Computed values

* trigonal Si3N4 (10-10)/rhombohedral Sb2Te3 (0001) interface: r2SCAN+rVV10 work of separation W_sep 0.916 J m-2, smallest cross-interface atomic separation 2.04 Å, interfacial dipole energy -0.123 eV
* tetragonal Ga2AsP (100) [zincblende (110)]/β-ZrMo2O8 (001) interface: r2SCAN+rVV10 work of separation W_sep 0.642 J m-2, smallest cross-interface atomic separation 2.01 Å, interfacial dipole energy 0.0955 eV
* hexagonal MoS2 (0001)/cation-ordered rock-salt Li3NbO4 (110) interface: r2SCAN+rVV10 work of separation W_sep 0.291 J m-2, smallest cross-interface atomic separation 2.75 Å, interfacial dipole energy 0.0687 eV
* orthorhombic PdGe (101)/hexagonal LaSeF (10-12) interface, coincidence cell 2: r2SCAN+rVV10 (remark: this method failed a lab check: work of separation) work of separation W_sep 1.03 J m-2
* R-3m TlBiTe2(01-12) on R-3m KNdS2(10-14): r2SCAN+rVV10 work of separation W_sep 0.250 J m-2, smallest cross-interface atomic separation 3.50 Å, interfacial dipole energy 0.278 eV
* orthorhombic PtGe2 (101)/hexagonal InGaO3 (10-10) interface, coincidence cell 2: r2SCAN+rVV10 (remark: this method failed a lab check: work of separation) work of separation W_sep 1.12 J m-2
* hexagonal Ti2GaC (0001)/cubic NbC (100) interface: r2SCAN+rVV10 work of separation W_sep 3.96 J m-2, smallest cross-interface atomic separation 2.21 Å, work function of Ti2GaC minus that of NbC 1.09 eV
* β-TeO3 (11-20)/cubic InP (110) interface: r2SCAN+rVV10 work of separation W_sep 2.77 J m-2, smallest cross-interface atomic separation 1.57 Å, interfacial dipole energy 3.23 eV
* rhombohedral InSe (0001)/rhombohedral MgAl2Se4 (0001) interface: r2SCAN+rVV10 work of separation W_sep 0.248 J m-2, smallest cross-interface atomic separation 3.86 Å, interfacial dipole energy 0.0277 eV
* cubic TiC (100)/face-centered cubic Rh (100) interface: r2SCAN+rVV10 work of separation W_sep 3.59 J m-2, smallest cross-interface atomic separation 2.12 Å, work function of TiC minus that of Rh -0.582 eV
* hexagonal GaS (0001)/cubic BP (110) interface: r2SCAN+rVV10 work of separation W_sep 0.263 J m-2, smallest cross-interface atomic separation 3.57 Å, interfacial dipole energy -0.0904 eV
* B2 LiTl (110)/cubic TaN (100) interface, coincidence cell 2: r2SCAN+rVV10 work of separation W_sep 1.25 J m-2, smallest cross-interface atomic separation 2.06 Å, work function of LiTl minus that of TaN 0.632 eV
* face-centered cubic Pt (110)/monoclinic Y2S3 (10-1) interface: r2SCAN+rVV10 (remark: this method failed a lab check: work of separation) work of separation W_sep 1.53 J m-2
* tetragonal MnF2 (110)/cubic CdTe (100) interface, coincidence cell 2: r2SCAN+rVV10 work of separation W_sep 0.565 J m-2, smallest cross-interface atomic separation 2.50 Å, interfacial dipole energy 0.470 eV
* cubic Ar (110)/tetragonal CuGaS2 (110) interface: r2SCAN+rVV10 work of separation W_sep 0.177 J m-2, smallest cross-interface atomic separation 3.40 Å, interfacial dipole energy -0.283 eV
* Mg(0001) on ZrN(001) (rock salt structure): r2SCAN+rVV10 work of separation W_sep 1.31 J m-2, effective work of adhesion min(W_sep, 2γ_metal) 1.31 J m-2, equilibrium wetting angle θ_eq 11.2 degrees, interlayer distance at the interface 2.46 Å
* body-centered cubic Ta (110)/cubic CuI (110) interface: r2SCAN+rVV10 (remark: this method failed a lab check: work of separation) work of separation W_sep 2.03 J m-2
* P-3m1 SrMg2As2(10-11) on I-42d CuInSe2(101): r2SCAN+rVV10 work of separation W_sep 0.590 J m-2, smallest cross-interface atomic separation 2.33 Å, interfacial dipole energy -0.917 eV
* tetragonal Cs2HgO2 (001)/B1 MgO (100) interface: r2SCAN+rVV10 work of separation W_sep 0.249 J m-2, smallest cross-interface atomic separation 3.19 Å, interfacial dipole energy -0.762 eV
* cubic YH2 (111)/face-centered cubic Au (111) interface: r2SCAN+rVV10 work of separation W_sep 2.28 J m-2, smallest cross-interface atomic separation 2.37 Å, work function of YH2 minus that of Au -2.34 eV
* C54 RuAl2 (001)/hexagonal WS2 (0001) interface: r2SCAN+rVV10 work of separation W_sep 0.672 J m-2, smallest cross-interface atomic separation 2.42 Å, interfacial dipole energy -0.0634 eV
* Fm-3m DyH2(110) on P21/m HfS3(001): r2SCAN+rVV10 (remark: this method failed a lab check: work of separation) work of separation W_sep 1.85 J m-2
* rhombohedral GeSb2Te4 (0001)/monoclinic ZrS3 (001) interface: r2SCAN+rVV10 work of separation W_sep 0.307 J m-2, smallest cross-interface atomic separation 3.74 Å, interfacial dipole energy -0.295 eV
* orthorhombic TiSi (001)/monoclinic Ga2O3 (100) interface: r2SCAN+rVV10 (remark: this method failed a lab check: work of separation) work of separation W_sep 0.949 J m-2
* Pm-3m KMgF3(100) on Fd-3m Si(100), fit 2: r2SCAN+rVV10 work of separation W_sep 0.342 J m-2, smallest cross-interface atomic separation 1.74 Å, interfacial dipole energy -0.616 eV
* hexagonal Hf (10-11)/monoclinic As2Se3 (010) interface, coincidence cell 2: r2SCAN+rVV10 (remark: this method failed a lab check: work of separation) work of separation W_sep 3.13 J m-2
* tetragonal Mo5Si3 (110)/tetragonal Mo5Ge3 (110) interface: r2SCAN+rVV10 work of separation W_sep 5.37 J m-2, smallest cross-interface atomic separation 2.52 Å, work function of Mo5Si3 minus that of Mo5Ge3 0.390 eV
* I4/mmm Pr2O2Te(103) on R3m BaTiO3(11-20): r2SCAN+rVV10 work of separation W_sep 1.28 J m-2, smallest cross-interface atomic separation 1.99 Å, interfacial dipole energy -0.178 eV
* Ca (111)/C-terminated MoC (0001): r2SCAN+rVV10 work of separation W_sep 3.91 J m-2, effective work of adhesion min(W_sep, 2γ_metal) 1.12 J m-2, equilibrium wetting angle θ_eq 0 degrees, interlayer distance at the interface 1.62 Å
* body-centered cubic Na (110)/tetragonal GeO2 (110) interface: r2SCAN+rVV10 (remark: this method failed a lab check: work of separation) work of separation W_sep 1.72 J m-2
* cubic CdSe (111)A/hexagonal MoS2 (0001) interface: r2SCAN+rVV10 work of separation W_sep 0.351 J m-2, smallest cross-interface atomic separation 3.17 Å, interfacial dipole energy 0.136 eV
* I4/mmm In(101) on Cmmm BiTi8O7(010), fit 2: r2SCAN+rVV10 work of separation W_sep 1.10 J m-2, smallest cross-interface atomic separation 2.98 Å, work function of In minus that of BiTi8O7 0.922 eV